Simulation summary

formula; symmetry; theory; remark; mixing energy relative to Zr₂CrMn₃ and Zr₂CrTi₃ in the P63/mmc structure [meV/atom]
Mn₂TiCrZr₂; Cmcm; PET-OMat-S (machine-learned potential); doubtful: the cell and its end members may not have kept one structure; -40.76